Simulation summary

Formula & Space group & Case & Functional & Remark & Result \\
\hline
wet-chemical oxidation of silicon by an aqueous HF/H2O2 mixture as modeled at the Si-Si bond of the Si(SiH3)2(OH)-SiH3 cluster & - & concerted oxidation pathway, 3 extra explicit waters, 1 mol L⁻¹ pre-associated etchant & r²SCAN-D4/SMD//B3LYP-D4 & this method missed its lab check; the change with temperature is unreliable & log10 of the per-bond transition state theory rate in s⁻¹ at 80 °C with 1 M preformed etchant complex 2.2 \\
the reaction CH3C(O)NCH* → CH3C(O)N* + CH* on Ni(111) & - & - & harmonic transition-state theory on optB88-vdW//rev-vdW-DF2 & the same calculation in rev-vdW-DF2 missed its lab check on barriers & log10 of the forward rate coefficient in s⁻¹ at 200 °C 3.4; log10 of the forward rate coefficient in s⁻¹ at 300 °C 5.1; log10 of the forward rate coefficient in s⁻¹ at 400 °C 6.3; 300 °C reverse rate constant per site at unit coverages, log10(k/s⁻¹) 0.7 \\
H-H bond scission in adsorbed H2 to give 2 H* on Ir(211) & - & - & RPBE//rev-vdW-DF2 & not checked against measurements & ΔE_rxn (species adsorbed separately) -1.31 eV \\
amorphous SiO2 with 4.1 Si-CH3 per nm² & - & etch step (*O)3Si(CH3) + HCl(g) → (*O)2SiCl(CH3) + *OH (HCl breaking the Si-O back bond), at the Si that starts bonded to O at 1.62, O at 1.64, O at 1.67 and C at 1.85 Å, whose 1.62 Å bond breaks, 1.45 nm² cell & r²SCAN+rVV10 & may include the release of crowding strain; one patch of a glass that a learned potential made; one site of one small amorphous model & r(Si–Cl) (newly formed bond, product) 2.04 Å; r(O–H) (newly formed bond, product) 0.96 Å \\
bare titanium (0001) facet & - & etch step CH3F(g) → CH3 (on 3 Ti) + F (on 3 Ti) (CH3F breaking its C-F bond), A = 1.19 nm² per surface cell & r²SCAN+rVV10 & not checked against measurements; r2SCAN+rVV10's magnetism here may be an artefact & E_ads of the reactant prior to reaction (more negative = stronger binding) -0.41 eV; E(product) − E(separated reactants) -4.46 eV \\
wurtzite AlN & P63mc, no. 186 & H interstitial (H_i), total magnetic moment 1 μB for q = 0 and 0 μB for q = -1 & HSE06 & one charge is never the lowest (negative U); such energies were too low in their lab check & vertical optical emission energy, conduction band to defect, charge 0 before capture 1.79 eV; vertical optical transition energy for electron ionization at q = -1 4.40 eV; Eem for hole capture at q = -1 (vertical, if radiative) 1.19 eV; vertical photoionization energy for hole emission from charge state 0 3.81 eV \\
aqueous equilibrium [FeCl3(H2O)2]⁻ ⇌ [FeCl3(OH)]²⁻ + H2O + H⁺ & - & - & PBE0-D3(BJ)/SMD//B3LYP-D4 with no outer waters and a literature proton hydration energy & the same calculation in ωB97M-V/SMD missed its lab check; the method's mean absolute error on like measurements is 4.1 log units & negative base-10 logarithm of the acid dissociation constant at 25 °C 11.9 \\
SiOC(CH3)(CHC(CH3)(O)) adsorbed on Si-terminated CoSi2(111) & - & - & rev-vdW-DF2 & - & minimum adsorbate–surface O–Si distance 1.81 Å; minimum Si-Si bond length between adsorbate and surface 2.42 Å; minimum adsorbate–surface Si–Co distance 2.43 Å; maximum C–C bond distance in the adsorbate 1.49 Å; r_max(C–O), adsorbate-internal bonds 1.33 Å; d(O–Si) in the adsorbate 1.72 Å \\
hydroxylated monoclinic ZrO2(-111), with 4.5 bridging OH per nm² & - & C atom (in C5H6OZr; bonded to H, 2 C and Zr; one of 5 alike) of the adsorbed product of the step (O)2Zr(C5H5)(NMe2)* + H2O → (O)2Zr(C5H5)(OH)* + HNMe2 (earlier: ZrCp(NMe2)3 binds at O-H and loses NMe2 as HNMe2, then the grafted group loses NMe2 as HNMe2 to another O-H), coverage 0.75 per nm² & PBEsol ΔSCF on r²SCAN+rVV10 geometries & its lab check passed, but had no case like this; the product may have lower forms & binding energy Eb of the carbon 1s level with respect to the vacuum level of the surface without adsorbates (calibrated to one measured line) 289.32 eV \\
Heusler MgNi2In & - & - & r²SCAN + Boltzmann transport & this method missed its lab check & intrinsic (phonon-limited) resistivity ρ at 295 K 6.36 μΩ·cm; intrinsic (phonon-limited) resistivity ρ at 373 K 8.18 μΩ·cm; intrinsic (phonon-limited) resistivity ρ at 673 K 15.0 μΩ·cm \\
In-Zn-O in the amorphous phase (In:Zn at. ratio 1:3) & - & Zn atom (bonded to 4 O at 1.90 to 2.20 Å), no defects, quench #1 & LAK on r²SCAN geometries & such values missed their lab check; a learned potential made the glass & QCC C_Q for Zn-67 25.7 MHz \\
Ru & P63/mmc, no. 194 & W diffusion via vacancies, Ru-site substitutional–vacancy pair, vacancy also on the Ru site & r²SCAN & - & Bader charge on W at the saddle point 0.91 e; magnetic moment of W at the transition state 0.0 μB; relaxation volume at the saddle point 0.7 Å³; minimum W-Ru distance at the transition state 2.65 Å \\
the Σ9 (114)[1-10] symmetric tilt grain boundary in bcc Ta & - & - & r²SCAN & may depend on the cell's size & largest interstitial site radius, taken to the nearest atomic centre rather than the atom's surface 2.11 Å \\
ZnS & F-43m, no. 216 & intrinsic stacking fault on (111), electron concentration 2×10²⁰ cm⁻³ & r²SCAN & - & expansion normal to the fault plane 0.019 Å \\
thermal ALD of Rh on Rh(211) from [RhCl(PF3)2]2, then HCOOH & - & doses: 10 Pa for 2 s then 100 Pa for 10 s, with 5 s purges & a mean-field microkinetic model on rev-vdW-DF2 (worse than guessing on published processes) & this model missed its lab check; every site acts as a step edge in the model; self-limited growth & net Rh GPC at 100 °C 5.2 atoms/nm²; net Rh GPC at 200 °C 8.5 atoms/nm²; net Rh GPC at 300 °C 8.7 atoms/nm² \\
cadmium–tellurium neutral-atom pair in isolation & - & spin treatment: unrestricted, state: lowest found & scalar-relativistic r²SCAN & - & net number of unpaired spins at a separation of 0.8 Å 2; net number of unpaired spins at a separation of 1 Å 0.00; net number of unpaired spins at a separation of 1.1 Å 0.00; net number of unpaired spins at a separation of 1.2 Å 0.00; net number of unpaired spins at a separation of 1.3 Å 0.00; net number of unpaired spins at a separation of 1.4 Å 0.00 \\
wurtzite Al0.75Sc0.25N containing 8.33 at.% gallium relative to total cations & - & (0001) film, εxx = εyy = 0%, single SQS cell (Al32Sc12Ga4N48) & PBEsol & the same calculation in r2SCAN+rVV10 missed its lab check & ε∞ (E ⊥ c) 5.30; optical dielectric constant along the c-axis 5.57 \\
amorphous InGaZnO4 generated with a cooling rate of 270 K/ps & - & In atom (bonded to 5 O; 3.76 Å from the defect) at interstitial H (charge -1; as H on metal; nearest metals Ga at 1.6 Å, Ga at 2.2 Å, In at 2.2 Å, Ga at 2.8 Å and Zn at 3.0 Å) & LAK on r²SCAN geometries & such values missed their lab check, which had only other elements; a learned potential made the glass; usually not the lowest form at this charge & ¹¹⁵In quadrupolar coupling constant C_Q -162 MHz \\
[Ni(HS)(H2O)5]+ in aqueous media & - & octahedral, triplet; ligand, in any protonation state: sulfide & B3LYP-D4/C-PCM with 12 explicit outer waters & - & mean bond length from Ni to HS 2.445 Å; ⟨r(Ni–OH2)⟩ 2.120 Å; number of solute–outer water hydrogen bonds with the solute as donor 9; number of H-bonds accepted from outer-shell waters 4 \\
aqueous reaction of the OH⁻ ion with Zr(OH)3-NHZr(OH)3 (a model cluster for the oxidised surface of zirconium nitride) that breaks the Zr–N bond & - & 3 extra explicit H2O, [etchant] = 1 M, hydrolysis pathway & LC-ωPBE-D3(BJ)/SMD//B3LYP-D4 & this method missed its lab check; includes the metal's uptake of water; the metal may hold too few waters; forms with a further bridge, which can be much lower, were left out & G_rel of the reactant complex (RC) at 25 °C, with the infinitely separated reactants set to zero -151.9 kJ/mol; Gibbs free energy change from the separated reactants to the product complex at 25 °C -183.0 kJ/mol \\
reaction SiC* → C* + Si* on Si-terminated NbSi2(10-12) & - & - & rev-vdW-DF2 & - & carbon-silicon distance in the activated complex (bond being broken) 2.38 Å; modulus of the imaginary harmonic frequency of the transition structure on a rigid slab 25 1/cm; net charge on the adsorbate at the saddle point (Bader partitioning) -2.12 e; ZPE difference between transition state and initial state -0.04 eV \\
amorphous In-Ga-Zn oxide (In:Ga:Zn = 1:3:6) & - & O atom (bonded to 3 Ga at 1.87 to 1.93 Å), defect-free, quenched sample 2 & r²SCAN & such values missed their lab check; a learned potential made the glass & C_Q (e²qQ/h) of ¹⁷O 5.20 MHz; quadrupolar asymmetry parameter ηQ 0.72 \\
model 3 of the SiO2/Si(001) interface & - & Si atom (bonded to 1 F at 1.61 Å and 3 Si at 2.31 to 2.37 Å; bonded to the added F; 0.9 Å into the Si from the interface) at a Si dangling bond (backed by three Si, a centre of the Pb family) with added F (charge 0; 0.5 Å into the Si from the interface) in a stack & PBEsol ΔSCF on HSE06 geometries & atoms' shifts narrowly missed their lab check; one small model of the interface; the frozen core made Si's shifts 12% too large in test molecules & Si 2p BE shift (zero at the mean line inside defect-free Si) 0.86 eV; initial-state component of the Si 2p binding-energy shift, referenced to the average peak position inside the pristine silicon 0.45 eV; Si 2p final-state shift, referenced to the mean peak position in the interior of the pristine Si 0.41 eV \\
Ga-Zn-O in the amorphous phase (Ga:Zn at. ratio 2:1) & - & Ga atom (bonded to 4 O at 1.82 to 1.86 Å) (the lower in coupling of 2 such), no defects, quench #1 & r²SCAN with semicore states & such values missed their lab check; a learned potential made the glass & C_Q (e²qQ/h) of ⁷¹Ga -6.6 MHz \\